First-principles data

harmonic transition-state theory on r2SCAN+rVV10//rev-vdW-DF2 gives cyclo[C(CHCH3)CHCHCHCH]* → cyclo[C(CHCH2)CHCHCHCH]* + H* on Rh(211) (remark: the same calculation in rev-vdW-DF2 missed its lab check on barriers; the slab's lower magnetic state isn't used) a log10 of the forward rate constant in s⁻¹ (200 °C) of 10.3, a log10 of the forward rate constant in s⁻¹ (300 °C) of 10.7, a log10 of the forward rate constant in s⁻¹ (400 °C) of 11.0, a log10 of the backward rate constant in s⁻¹ (300 °C, per site at unit coverages) of 6.1 and a log10 of the reaction probability per collision from the gas (300 °C) of 0.0. PBEsol on r2SCAN geometries gives vacancy-mediated migration of Sn in TiSi2 in Fddd (substituting for Si, as a complex with a vacant Si site, axes ordered a < b < c) (remark: not checked against measurements) a solute-vacancy binding energy (positive if they attract) of 0.40 eV. B2GP-PLYP-D3(BJ)//ωB97X-D3(BJ) gives the gas-phase dissociation SbCl3(OH2) → SbCl3 + H2O (remark: not checked against measurements) a bond dissociation energy at 0 K of 0.29 eV. r2SCAN+rVV10 predicts that AlN (wurtzite, overall cation-site occupancy: Mg 12.5%, Hf 12.5%, dopants only in every other basal plane) (no external stress, supercell composition Al36Mg6Hf6N48, one polar domain) (remark: this method missed its lab check) has a piezoelectric constant d33 of 9.0 pm/V, a piezoelectric constant d31 of -3.6 pm/V, a piezoelectric constant d15 of -3.6 pm/V and a piezoelectric constant d33,f of a clamped film (along c) of 6.07 pm/V. transition-state theory on optB88-vdW//r2SCAN+rVV10 predicts that tricarbonyl(2,3-dimethylbutadiene)ruthenium adsorbed on hydroxylated ZrO2(-111) in the monoclinic phase, with 4.5 bridging OH/nm² (1.33 nm² supercell) (remark: not checked against measurements) has a Arrhenius activation energy of molecular desorption (250 °C) of 0.89 eV, a log10 of the rate constant of molecular desorption in s⁻¹ (150 °C) of 7.4, a log10 of the rate constant of molecular desorption in s⁻¹ (250 °C) of 9.4, a log10 of the rate constant of molecular desorption in s⁻¹ (350 °C) of 10.8 and a log10 of the rate constant of molecular desorption in s⁻¹ (450 °C) of 11.7. RPBE on rescaled r2SCAN geometries gives a free-standing 0.68 nm thick (110) film of Ir in Fm-3m (5 atomic layers, with 9.5 N atoms/nm² adsorbed in an ordered layer on the top face) a density of states at the Fermi level (per atom of the conductor) of 1.51 states/(eV atom). rev-vdW-DF2 gives O2-substituted 1T-ZrS2 single layer, O2 on the S sublattice, free-standing a most stable charge with Fermi level in mid gap of 0.00 e. r2SCAN+rVV10 gives a top Hf atom (originally bonded to 5 F and 1 O) carrying 4 OCH3 (the surface has 4 F fewer) on a-HfO2 with 6.7 F/nm² (1.19 nm² surface cell) (remark: one patch of a glass that a learned potential made; the surface is metastable, as it has a lower form) a Bader charge of the Hf atom of 2.73 e, a total Bader charge of the ligands of -2.69 e, an outward displacement of the Hf atom of 0.31 Å, a length of the Hf atom's shortest bond to the surface of 1.96 Å and a number of the Hf atom's remaining bonds to the surface of 2.